Calculated properties

When the gas-phase dissociation [(InBr3)2]⁻ → InBr3⁻ + InBr3 is calculated with ωB97M-V//ωB97X-D3(BJ) (remark: not checked against measurements), the energy of dissociation at 0 K is 1.51 eV.